DFT results

* NbWTiC3 (P3m1, trigonal), using the NbWSiC3 cell parameters: PBEsol (remark: without LO-TO splitting) highest zone-center phonon 756 cm⁻¹
* Cs3RbAg2P2 (Pm, monoclinic): r²SCAN (remark: without LO-TO splitting) highest zone-center phonon 281 cm⁻¹